ZrWC$_2$, (11-20) slab, about 9 Å thick (on the ordered crystal's own axes); DFT (PBE); density of states within about 0.2 eV of the Fermi level: 0.531 states/eV per atom
InGa3Se3S (P3m1), As substituting for Se (site 1 of 3), 1 in 12; DFT (LDA) (remark: doubtful: it includes the strain energy of another functional's geometry); substitution energy: 1.39 eV